Simulation summary

Compound, Space group, Theory, Result
MgPd6Te2, P-62m, DFT-r2SCAN, minimum Mg–Pd interatomic distance 2.60 Å; minimum Pd–Te interatomic distance 2.63 Å
orthorhombic Sc2RhPdAl4, Amm2, DFT-r2SCAN, average net Bader charge per Sc atom 1.57 e; average net Bader charge per Rh atom -3.75 e; average net Bader charge per Pd atom -3.31 e; average net Bader charge per Al atom 0.98 e